First-principles data

FeGe2 (I4/mcm) | HSE06 hybrid DFT (remark: doubtful; without LO-TO splitting) | maximum zone-center phonon frequency (no LO-TO splitting): 274 cm^-1
Ga5In2Sb7 (R3m, #160) | r2SCAN meta-GGA (remark: without LO-TO splitting) | maximum zone-center phonon frequency (no LO-TO splitting): 219 cm^-1